## Y6RhS5 (C2/m)
r²SCAN results
ρ(300 K): 102.1 μΩ cm

## ordered Mg0.2Zn0.8O (C2/m)
HSE results
cell volume per atom: 9.7 Å³ per atom

## ZnZrCl6 (P-31c)
HSE results
calculated smallest valence-to-conduction band separation at the same k-point: 4.64 eV

## Al2SeS (P3m1)
r²SCAN with independent particles and HSE06's gap results
spread in the absorption edge across light polarizations: 0.59 eV
high-frequency dielectric constant ε∞ in the independent-particle approximation: 8.38
theoretical maximum solar cell efficiency for a film 500 nm thick: 28.2 %
optical absorption coefficient α at 589 nm: 25.19 per μm

## AgInSnS4 (Imma)
r²SCAN results
lattice contribution to the thermal conductivity at room temperature, maximized over direction (Boltzmann equation, r2SCAN functional): 2.45 W m-1 K-1

## YCu3O2(SeO3)2Cl (Pmmn)
r²SCAN+U results
heat of formation: -1.46 eV atom⁻¹

## GeS (germanium monosulfide) (Cmcm)
r²SCAN+D4 results
rigidity modulus: 19 GPa
tensile modulus: 46 GPa

## InGeSe (R-3m)
r²SCAN+rVV10 results
lattice contribution to the thermal conductivity at room temperature, maximized over direction (Boltzmann equation, r2SCAN functional): 16.22 W m-1 K-1

## Na2Al2(PO4)2(SO4) (Cc)
r²SCAN+rVV10 results
heat of formation: -2.54 eV atom⁻¹

## Cs2PtS2 (Immm)
AMSET without the carriers' screening of phonons (r²SCAN's bands fitted to HSE06's, with spin-orbit coupling) results
μn at 600 K from AMSET: 2 cm²/(V s)
n-type PF_max at 600 K calculated with AMSET: 10.6 μW/(cm K²)
AMSET-predicted Seebeck coefficient α at 600 K for 10¹⁹ cm⁻³ electron doping: -574 μV K⁻¹
zT_max (n-type, 600 K, assumed κ_lat): 0.49
AMSET electron mobility along the second-best axis at 600 K: 1 cm²/(V s)
Fröhlich scattering rate for electrons in the pristine material at 600 K: 561.3 per ps

## BaVTeO6(10-10) (P-31c)
r²SCAN results
surface energy σ: 0.44 J m-2

## MgSeO4 (Cmcm)
r²SCAN+rVV10 results
cell volume per atom: 11.9 Å³ per atom